Within r²SCAN, triclinic ordered CaZr0.25Ti0.75GeO5 (P-1, triclinic) is found to have a principal component of the electric field gradient at the zirconium site of -8.65 ×10²¹ V/m², a Zr-site field-gradient asymmetry parameter of 0.64, a modulus of the zirconium nuclear quadrupole coupling e²Qq/h of 36.8 MHz and a position of the highest-frequency peak in the zirconium NQR spectrum of 10.3 MHz. monoclinic C8H8N2Se (P2_1/c, monoclinic) was studied in HSE, where its calculated lowest direct bandgap equals 3.91 eV and its bandgap calculated with spin–orbit coupling (SOC) equals 3.82 eV. Within r²SCAN, monoclinic Ba4In3 (C2/c, monoclinic) is found to have a nearest-neighbour spacing d(In–In) of 3.08 angstrom, a nearest-neighbour spacing d(Ba–Ba) of 3.54 angstrom and a minimum Ba–In interatomic distance of 3.60 angstrom. Within r2SCAN+rVV10, triclinic C14H15O22S4Sc3 (P-1, triclinic) is found to have an E_above_hull of 128 meV/atom, a cohesive energy per atom of 5.14 eV atom⁻¹ and a volumetric mass density of 2.18 g/cm3. Fr2Se3 (Cmc21) was studied in HSE, where its calculated lowest direct bandgap equals 1.73 eV, its bandgap calculated with spin–orbit coupling (SOC) equals 1.61 eV and its calculated smallest same-k valence-to-conduction gap with SOC equals 1.71 eV. Within r2SCAN+rVV10, C16H16FNO3 (P21) is found to have a principal component of the electric field gradient at the nitrogen site of -9.04 ×10²¹ V/m², a N-site field-gradient asymmetry parameter of 0.17, a modulus of the nitrogen nuclear quadrupole coupling e²Qq/h of 4.47 MHz, a position of the highest-frequency peak in the nitrogen NQR spectrum of 3.54 MHz, a principal component of the electric field gradient at the fluorine site of 27.2 ×10²¹ V/m² and a F-site field-gradient asymmetry parameter of 0.17. Within HSE, rhombohedral Zn2GaSbO6 (R3, rhombohedral) is found to have a calculated band gap of 3.4 eV. tetragonal VCoNi2 (I-4m2, tetragonal) was studied in r²SCAN, where its bulk resistivity times mean free path along the axis where the product is largest equals 11.6 ×10⁻¹⁶ Ω m² and its spin polarisation of the current equals 17 %.